## In4Se3 (space group Pnnm), neutral Se vacancy, site 4g at 0.34 0.42 0, Se-rich
r2SCAN+rVV10 results
variation of the total magnetic moment: 0.0 Bohr magnetons

## cubic CsGeBr3, Ge vacancy, assuming phase equilibrium with the bulk decomposition products
r2SCAN+rVV10 with HSE06 band edges results
remark: By its imaginary polar vibration the perfect crystal would distort at 0 K, and these numbers are for the undistorted form; Its formation energy is below zero at every Fermi level, so either the crystal takes up this defect in bulk, or a competing phase that would limit it isn't listed
E_f(q = 0, EF = E_VBM): -0.78 eV
E_f(q = -1, EF = E_VBM): -0.78 eV
E_f(q = -2, EF = E_VBM): -0.78 eV